DFT results

Within PBEsol+U, SrRhRuO6 (space group #149) is found to have a highest infrared-active longitudinal optical mode frequency of 627 cm-1.

Ag2PO3F (space group #15) was studied in DFT-r2SCAN, where its highest infrared-active longitudinal optical mode frequency equals 1148 cm-1.

SrGeTeO6 (space group #149) was studied in DFT-r2SCAN, where its highest infrared-active longitudinal optical mode frequency equals 741 cm-1.

Within DFT-r2SCAN, TaFeRuGa (space group #216) is found to have a highest infrared-active longitudinal optical mode frequency of 286 cm-1.

ordered Rb0.5Li0.5NH2 (space group #62) was studied in r2SCAN and r2SCAN+rVV10, where its highest infrared-active longitudinal optical mode frequency equals 3446 cm-1.

Within DFT-r2SCAN, rock-salt KH is found to have a highest infrared-active longitudinal optical mode frequency of 798 cm-1.

Within DFT-r2SCAN, LaYS2F2 (space group P4mm) is found to have a highest infrared-active longitudinal optical mode frequency of 413 cm-1.

SbF5 (space group #15) was studied in r2SCAN and r2SCAN+rVV10, where its highest infrared-active longitudinal optical mode frequency equals 749 cm-1.

CsTmZnSe3 (space group #63) was studied in r2SCAN and r2SCAN+rVV10, where its highest infrared-active longitudinal optical mode frequency equals 249 cm-1.

Within r2SCAN+U and HSE06, Ca2TaVO6 (space group P21/c) is found to have a highest infrared-active longitudinal optical mode frequency of 783 cm-1.

Within r2SCAN and r2SCAN+rVV10, K2MgCl4 (space group I4/mmm) is found to have a highest infrared-active longitudinal optical mode frequency of 369 cm-1.

Within DFT-r2SCAN, corundum-type Tm2S3 is found to have a highest infrared-active longitudinal optical mode frequency of 340 cm-1.

SrY2O4 (space group #63) was studied in DFT-r2SCAN, where its highest infrared-active longitudinal optical mode frequency equals 615 cm-1.

Within r2SCAN+U and HSE06, Co2FeGeO6 (space group #146) is found to have a highest infrared-active longitudinal optical mode frequency of 715 cm-1.

Within r2SCAN and HSE06, ScRuSbO6 (space group #102) is found to have a highest infrared-active longitudinal optical mode frequency of 792 cm-1.

Within DFT-r2SCAN, NaCaVO4 (space group #63) is found to have a highest infrared-active longitudinal optical mode frequency of 960 cm-1.